DFT results

PBEsol on HSE06 geometries gives interstitial H (charge +1; 0.2 Å into the Si from the interface; nearest its centre are H at 0.0 Å, Si at 1.6 Å and Si at 1.7 Å) in a stack of SiO2 on Si(001) (model 2) (remark: atoms' shifts narrowly missed their lab check; one small model of the interface; includes a wider rearrangement of the stack; atoms move off their sites) a defect-induced initial-state Si 2p binding-energy shift for one atom 3.0 Å from the defect center (higher-valued of 2 site types at that distance) of 0.70 eV, a defect-induced initial-state Si 2p CLS of a single atom at 3.1 Å from the centre of the defect of 0.51 eV, a defect-induced initial-state O 1s CLS of a single atom at 3.4 Å from the centre of the defect of 0.42 eV, a defect-induced initial-state O 1s CLS of a single atom at 3.5 Å from the centre of the defect of 0.58 eV, an initial-state Si 2p core-level shift (CLS) in binding energy due to the defect for a single atom at 3.6 Å from its centre (lower in value of 2 inequivalent sites there) of 0.28 eV and an average initial-state Si 2p BE shift due to the defect for the 2 atoms in the higher-valued of 2 groups 3.6 Å from its center of 0.56 eV.